First-principles data

Y2Al3Si2 [C2/m], (001) surface, 12.9 Å film; GGA-PBEsol; E_vac − EF 3.8 eV
Ru4Ni3, (100) film, about 8 Å thick ({221} on the underlying cubic axes), with Ir for the outermost Ru; HSE06 hybrid DFT; E_vac − EF 4.8 eV